Cd₂MgZnSTe₃ [Cm] by DFT (PBEsol) => formation energy -0.5 eV/atom